DFT results

PBEsol run on InBAlN₃ (space group P2₁) finished: minimum first-shell coordination distance d_min of B = 1.584 Å, longest B bond length in the first coordination shell = 1.654 Å
r2SCAN run on Nb₅MoC₃B₃ (space group P3m1) (remark: doubtful) finished: minimum first-shell coordination distance d_min of B = 2.044 Å